First-principles data

| crystal | symmetry | functional | K0 [GPa] |
|---|---|---|---|
| hexagonal V5Ge3 | P63/mcm | DFT-r2SCAN | 124 |
| triclinic Fe7Ge5O18 | P1 | r2SCAN+U+rVV10 | 202 |